First-principles data

r2SCAN+U gives CuLi2O4V (Imma) a net magnetic moment μ of 0.12 μ_B/atom. a fit to the RPA's screening (on r2SCAN's bands) predicts that wolframite-type indium orthovanadate has an inverse screening length of 1.43 Å⁻¹. r2SCAN+rVV10 predicts that the (10-10) surface of In13P11S3 (P3) (remark: may be polar) has a γ_surf of 0.88 J/m^2. r²SCAN gives Co2N5TaZr2 (P-1) a mass density of 8.48 g/cc, an atomisation energy per atom of 6.33 eV per atom and a density of states at the Fermi energy of 0.08 per eV per atom. r2SCAN+U predicts that CuFeO2 (copper(I) ferrite) (Pca21) has an E_form of -1.15 eV per atom. When CuFeO2 (hexagonal) is measured, the formation enthalpy is -513 kJ/mol, or -1.329 eV/atom (298 K). r2SCAN+rVV10 gives Fr5InTe4 (P-42m) a K0 of 8 GPa. r2SCAN+rVV10 predicts that Cu2Mo2S5 (P-1) has an E_form of -0.70 eV per atom. the RPA on formation and cohesion (on r2SCAN's orbitals) gives Ca2S4Sn (Cmmm) an E_coh (RPA) of 4.08 eV per atom. r²SCAN gives AlBaO4Rh (R-3m) an average volume per atom of 14.5 Å³ per atom. r²SCAN gives Ba2MoPdTe4 (P1) an average volume per atom of 33.7 Å³ per atom. r²SCAN gives the (114) surface of FePt2Cu (I4/mmm) an electron work function of 4.52 eV. PBEsol+DMFT at 600 K with a fixed double counting, paramagnetic predicts that LaCoSi (P4/nmm) (double counting: fixed, bands: pbesol, kelvin: 600) has a PM-state E_gap (DMFT) of 0.0 eV, a DMFT mass enhancement of 1.60, a γ per formula unit (DMFT) of 11.5 mJ/(mol K²), a largest long-lived local moment along one axis in paramagnetic DMFT of 0.30 Bohr magnetons and a largest equal-time local moment ⟨m_z²⟩^(1/2) from dynamical mean-field theory (DMFT) of 1.43 Bohr magnetons. r²SCAN gives GdS2 (gadolinium disulfide) (P21/c) a shear modulus G of 46 GPa and a Young's modulus of 117 GPa. r²SCAN gives C6MnTi12 (R-3) (remark: the magnetic order is undecided) a net magnetic moment μ of 0.18 μ_B/atom. r²SCAN predicts that CaIrO4 (C2/c) has a K0 of 117 GPa. r2SCAN+U predicts that Fe3O6Rh (Ia-3) has a net magnetic moment μ of 0.00 μ_B/atom. r2SCAN+rVV10 predicts that Ga3LaO6 (Cmc21) has a calculated minimum vertical gap between the valence and conduction bands of 3.31 eV. the RPA on the spins' coupling (on r2SCAN+U's orbitals) gives CaCr3O4 (Pm-3n) an E_AFM − EFM (RPA) of -354 meV per magnetic atom. GGA-PBEsol gives Au6CoPd (Fm-3m) an average volume per atom of 16.0 Å³ per atom. r²SCAN gives Au4La2O2Ti (P4/mmm) an average volume per atom of 20.8 Å³ per atom. r²SCAN predicts that Cs2NiSe3 (C2/m) (no spin) has an E_form of -0.89 eV per atom. r²SCAN gives Ga5Mn2Nb (P4/mmm) an average volume per atom of 14.7 Å³ per atom. HSE gives AlBeO5P (Pnma) a calculated band-gap energy of 8.05 eV. HSE gives corundum-type Ti2O3 (R-3c) a calculated band-gap energy of 0.42 eV. When it is measured, the band gap is 0.2 eV (corundum, approximate, semiconducting phase below 390 K). r²SCAN predicts that the (101) surface of CaMnFeNbN4 (P-421m) has a γ_surf of 1.41 J/m^2. r²SCAN gives BNiTa (Pmmn) a mass density of 12.75 g/cc, an energy relative to competing phases of 46 meV/atom, an atomisation energy per atom of 6.89 eV per atom and a density of states at the Fermi energy of 0.35 per eV per atom. r²SCAN gives Ga4Ni8Ta3V (Pm-3m) a K0 of 212 GPa. a learned potential, on a structure that the potential relaxed and DFT didn't gives Co3Pd4S2 (I-4m2) an equilibrium volume V0 from ML force field relaxation only (no DFT relaxation) of 14.51 Å³ per atom, a formation energy from a machine-learning potential on its own relaxed structure without DFT relaxation of -0.107 eV per atom and a MLIP energy above competing phases (MLIP-relaxed structure, no DFT relaxation) of 164 meV/atom. diffusion Monte Carlo on cohesion (with LDA's fixed nodes) predicts that CdI2-type silicon(IV) sulfide has a DMC atomization energy per atom of 4.09 eV per atom. When SiS2 (Ibam) is measured, the cohesive energy is 4.21 eV per atom (heats of formation). r²SCAN gives GaGe2Ti2 (P4/mbm) (remark: the magnetic order is undecided) a net magnetic moment μ of 0.18 μ_B/atom. r²SCAN gives MgAuAl3 (Cmcm) an average volume per atom of 17.8 Å³ per atom. r²SCAN predicts that Ga2MgO2 (P-3m1) has an E_form of -1.63 eV per atom.